pristine Al(111), N atom (bonded to 2 C and Zr, and to Al of the surface; one of 2 alike) of intact adsorbed Zr(NMe2)4, areal coverage of 0.91 per square nanometer
functional: RPBE ΔSCF on r2SCAN+rVV10 geometries
remark: not checked against measurements
N 1s BE shift (adsorbate-free surface WF added, ref. N bonded to 2 C and Zr in TDMAZ gas): -0.20 eV

Ir(111) slab with a p(2×2) array of O adatoms in threefold fcc positions (¼ monolayer), N atom (bonded to H and 2 C, and to Ir of the surface) of intact adsorbed HNEtMe, areal coverage of 0.98 per square nanometer
functional: r2SCAN ΔSCF on r2SCAN+rVV10 geometries
remark: not checked against measurements
core-level N 1s binding-energy shift (relative to N bonded to H and 2 C in gaseous HNEtMe, after adding the adsorbate-free surface's work function): 0.71 eV
initial-state part of the N 1s shift (relative to N bonded to H and 2 C in gaseous HNEtMe, after adding the adsorbate-free surface's work function): 3.72 eV
final-state (screening) part of the N 1s shift (relative to N bonded to H and 2 C in gaseous HNEtMe, after adding the adsorbate-free surface's work function): -3.01 eV

SiO2(101) (α-cristobalite, single SiOH: 4.9 nm⁻²), N atom (in C6H18N3Zr; bonded to 2 C and Zr; one of 2 alike) of the adsorbed product of the step O-Zr(NEtMe)3* + NH3 → O-Zr(NH2)(NEtMe)2* + HNEtMe (earlier: Zr(NEtMe)4 binds at O-H and loses NEtMe as HNEtMe), areal coverage of 0.61 per square nanometer
functional: r2SCAN ΔSCF on r2SCAN+rVV10 geometries
remark: not checked against measurements; the product may have lower forms
N 1s binding energy minus that of N bonded to 2 C and Zr in gas-phase Zr(NEtMe)4: 0.20 eV
initial-state part of the N 1s shift (relative to N bonded to 2 C and Zr in gaseous Zr(NEtMe)4): 0.66 eV
final-state (screening) part of the N 1s shift (relative to N bonded to 2 C and Zr in gaseous Zr(NEtMe)4): -0.46 eV

bare Ge(100) slab with p(2×2) dimer buckling, N atom (bonded to 2 C and Hf, and to Ge of the surface; one of 2 alike) of intact adsorbed Hf(NMe2)4, areal coverage of 0.78 per square nanometer
functional: PBEsol ΔSCF on r2SCAN+rVV10 geometries
remark: not checked against measurements
N 1s core-level shift with respect to N bound to 2 C and Hf in gas-phase Hf(NMe2)4: 0.69 eV

bare Mo(110), N atom (bonded to H, and to 3 Mo of the surface) of intact adsorbed NH, coverage 0.89 per nm²
functional: PBEsol ΔSCF on r2SCAN+rVV10 geometries
remark: not checked against measurements
shift in N 1s core ionisation energy (binding energy plus adsorbate-free surface work function) relative to nitrogen attached to 3 H in NH3 gas: -3.30 eV

h-BN in P63/mmc, C on N's site next to interstitial H, at the measured lattice, charge 0, atom: N with 3 B at 1.44 to 1.45 Å, 2.5 Å from the defect
functional: PBEsol ΔSCF on r2SCAN geometries
remark: such values missed their lab check
N 1s XPS chemical shift relative to the defect-free host: -0.12 eV

Si3N4 on Si(111), N atom (bonded to 3 Si at 1.76 to 1.80 Å; 5.1 Å from the defect's centre; 2.9 Å into the amorphous Si3N4 from the other interface) at an N vacancy (charge 0; spin moment 1 μB; 4.2 Å into the amorphous Si3N4 from the interface) in a stack
functional: r2SCAN ΔSCF on HSE06 geometries
remark: atoms' shifts narrowly missed their lab check; one small model of the interface; the mean of any spin-split line; atoms move off their sites
ΔEB(N 1s) relative to the same atom in the defect-free system: 2.39 eV

wurtzite gallium mononitride, Cd(Ga)-H(i), charge 0, atom: N with 3 Ga at 1.90 to 1.91 Å and 1 Cd at 2.16 Å, 2.2 Å from the defect
functional: HSE06 ΔSCF on r2SCAN geometries
remark: such values missed their lab check
N 1s XPS chemical shift relative to the defect-free host: -0.54 eV

amorphous HfO2 film with TiN(001) top and bottom electrodes, N atom (bonded to 4 Ti at 2.05 to 2.12 Å and 1 Hf at 2.17 Å; 2.2 Å from the defect's centre; in the electrode's outer plane) at a Ti vacancy (in the electrode's outer plane) in a stack
functional: LAK ΔSCF on r2SCAN geometries
remark: atoms' shifts narrowly missed their lab check; one small model of the interface; the stack has a lower, rebuilt form
ΔEB(N 1s) relative to the same atom in the defect-free system: -0.74 eV

Ta2O5 (amorphous, 4.7 surface OH per nm²), N atom (in C4H14N2OZr; bonded to H, 2 C and Zr; donating an H bond to O) of the adsorbed product of the step O-Zr(NMe2)3* + H2O → O-Zr(NMe2)2(OH)* + HNMe2 (earlier: Zr(NMe2)4 binds at O-H and loses NMe2 as HNMe2), areal coverage of 0.79 per square nanometer
functional: PBEsol ΔSCF on r2SCAN+rVV10 geometries
remark: not checked against measurements; one small patch, and a learned potential made the glass; the surface is metastable, as it has a lower form; one NMe2 had taken a further hydrogen beforehand, which the equation doesn't show; the product may have lower forms
N 1s core-level shift relative to N bonded to 2 C and Zr in gas-phase Zr(NMe2)4: 1.75 eV

H/Si0.5Ge0.5(100)-(2×1) with two H per dimer, one on each atom, N atom (in C6H18N3Sn; bonded to 2 C and Sn; one of 3 alike) of the adsorbed product of the step Si-H* + Sn(NMe2)4 → Si-Sn(NMe2)3* + HNMe2, areal coverage of 0.82 per square nanometer
functional: HSE06 ΔSCF on r2SCAN+rVV10 geometries
remark: not checked against measurements; one random arrangement of the alloy; the product may have lower forms
shift in N 1s binding energy from that of N bonded to 2 C and Sn in tetrakis(dimethylamido)tin(IV) vapour: -1.40 eV

Si3N4/GaN (polar faces), N atom (bonded to 1 H at 1.02 Å and 2 Si at 1.71 to 1.75 Å; 3.2 Å from the defect's centre; 2.2 Å into the amorphous Si3N4 from the interface at the N face (000-1) of GaN) at an N vacancy (charge +3; 5.3 Å into the amorphous Si3N4 from the interface at the N face (000-1) of GaN) in a stack
functional: HSE06 ΔSCF
remark: atoms' shifts narrowly missed their lab check; one small model of the interface; includes a wider rearrangement of the stack
ΔEB(N 1s) relative to the same atom in the defect-free system: 0.54 eV

pristine monoclinic HfO2(-111), N atom (bonded to 2 C and Ta; one of 3 alike) of intact adsorbed Ta(NMe2)5, areal coverage of 0.76 per square nanometer
functional: HSE06 ΔSCF on r2SCAN+rVV10 geometries
remark: not checked against measurements; partly dissociated, with a bond stretched by over 18%
core-level N 1s binding-energy shift relative to N bonded to 2 C and Ta in gaseous Ta(NMe2)5, a mean over 5 such atoms: 0.37 eV

nitrided SiO2 film on a 4H-SiC(11-20) substrate, N atom (bonded to 1 H at 1.03 Å and 3 Si at 1.88 to 1.90 Å; bonded to the added H; 0.8 Å into the 4H-SiC from the interface) at interstitial H (charge +1; at the interface) in a stack
functional: PBEsol ΔSCF on HSE06 geometries
remark: atoms' shifts narrowly missed their lab check; one small model of the interface
ΔEB(N 1s) relative to the same atom in the defect-free system: 2.67 eV
initial-state component of the N 1s CLS vs. the same atom in the defect-free cell: 2.48 eV
final-state term of ΔEB(N 1s) relative to the same atom in the defect-free model: 0.19 eV

beta-Si3N4 in P63/m, Au on Si's site, charge -3, atom: N with 2 Si at 1.67 to 1.71 Å and 1 Au at 2.05 Å, 2.1 Å from the defect
functional: PBEsol ΔSCF on r2SCAN geometries
remark: such values missed their lab check
N 1s binding energy shift with respect to the corresponding site in the pristine bulk: -2.60 eV
N 1s BE shift referenced to the mean over N sites in the pristine host: -2.51 eV

pristine Cu(111), N atom (bonded to 2 C and Si, and to Cu of the surface) of intact adsorbed SiH3(NMe2), areal coverage of 1.14 per square nanometer
functional: RPBE ΔSCF on r2SCAN+rVV10 geometries
remark: not checked against measurements
core-level N 1s binding-energy shift (relative to N bonded to 2 C and Si in gaseous SiH3(NMe2), after adding the adsorbate-free surface's work function): -0.72 eV

pristine Re(0001), N atom (in C2H6N; bonded to 2 C, and to 2 Re of the surface) of the adsorbed product of the step SiMe3(NMe2) → SiMe3* + NMe2*, areal coverage of 0.95 per square nanometer
functional: RPBE ΔSCF on r2SCAN+rVV10 geometries
remark: not checked against measurements; the product may have lower forms
core-level N 1s binding-energy shift (relative to N bonded to 2 C and Si in gaseous SiMe3(NMe2), after adding the adsorbate-free surface's work function): -0.30 eV

SiO2/Al0.25Ga0.75N (polar faces), N atom (bonded to 1 Si at 1.89 Å, 1 Al at 1.96 Å and 2 Ga at 1.97 Å; bonded to the added Si; 1.3 Å into the Al0.25Ga0.75N from the interface at the metal face (0001) of Al0.25Ga0.75N) at a Ga dangling bond (backed by three N) with Si in place of the Ga (charge 0; 0.5 Å into the Al0.25Ga0.75N from the interface at the metal face (0001) of Al0.25Ga0.75N) in a stack
functional: PBEsol ΔSCF on HSE06 geometries
remark: atoms' shifts narrowly missed their lab check; one small model of the interface
shift in the nitrogen 1s core-electron binding energy from its mean inside the pristine Al0.25Ga0.75N: -0.02 eV
initial-state term of the N 1s XPS chemical shift, measured from the mean peak position within the Al0.25Ga0.75N layer of the defect-free model: -0.03 eV
screening contribution to the N 1s core-level shift, referenced to the average inside the Al0.25Ga0.75N without the defect: 0.01 eV

amorphous SiO2 sandwiched between TiN(001) electrodes with 1.7 additional O atoms/nm², N atom (bonded to 6 Ti at 2.05 to 2.20 Å; bonded to the added Ti; in the electrode's outer plane) at Ti on Si's site (2.1 Å into the amorphous SiO2 from the electrode's outer plane) in a stack
functional: r2SCAN ΔSCF
remark: atoms' shifts narrowly missed their lab check; one small model of the interface
ΔEB(N 1s) relative to the same atom in the defect-free system: 0.04 eV

Al2O3 (amorphous, 7.2 surface OH per nm²), N atom (in C8H25N4Zr; bonded to H, 2 C and Zr) of reacted Zr(NMe2)4 (turned into C8H25N4Zr (with H from the slab, on O)), areal coverage of 0.45 per square nanometer
functional: PBEsol ΔSCF on r2SCAN+rVV10 geometries
remark: not checked against measurements; one small patch, and a learned potential made the glass; the surface is metastable, as it has a lower form; other products may be lower
N 1s core-level shift relative to N bonded to 2 C and Zr in gas-phase Zr(NMe2)4: 1.42 eV

fully strained Al0.25Ga0.75N epilayer on GaN(0001), N atom (bonded to 4 Ga at 1.86 to 2.01 Å; 3.2 Å from the defect's centre; 6.1 Å into the GaN from the interface at the N face (000-1) of GaN) at an N vacancy (charge +3; 6.2 Å into the GaN from the interface at the N face (000-1) of GaN) in a stack
functional: r2SCAN ΔSCF on HSE06 geometries
remark: atoms' shifts narrowly missed their lab check; one small model of the interface; the alloy is an ordered stand-in
shift in the nitrogen 1s core-electron binding energy from its mean inside the pristine GaN: 1.22 eV

2H-aluminium nitride, B(Al)-Sc(Al), charge 0, atom: N with 1 B at 1.62 Å, 2 Al at 1.91 to 1.92 Å and 1 Sc at 2.08 Å, 1.6 Å from the defect
functional: PBEsol ΔSCF on r2SCAN geometries
remark: such values missed their lab check
N 1s XPS chemical shift relative to the defect-free host: -0.10 eV

bare (010) β-Ga2O3, N atom (in C4H12N2Si; bonded to 2 C and Si, and to Ga of the surface) of reacted SiH(NMe2)3 (split into C4H12N2Si (on Ga and O), H (on Ga) and C2H6N (on Ga)), areal coverage of 0.73 per square nanometer
functional: HSE06 ΔSCF on r2SCAN+rVV10 geometries
remark: not checked against measurements; the surface is metastable, as it has a lower form; other products may be lower
N 1s BE shift relative to N coordinated to 2 C and one Si in tris(dimethylamino)silane (TDMAS) vapor: 1.88 eV

pristine Pd(111), N atom (in H3N2; bonded to 2 H and N, and to Pd of the surface) of the adsorbed product of the step N2H4 → NHNH2* + H* (N2H4 dissociates at a bond to H), areal coverage of 0.95 per square nanometer
functional: PBEsol ΔSCF on r2SCAN+rVV10 geometries
remark: not checked against measurements; the product may have lower forms
EB(N 1s) + Φ(adsorbate-free surface) − EB(N 1s, N bonded to 2 H and N in N2H4 gas): -0.33 eV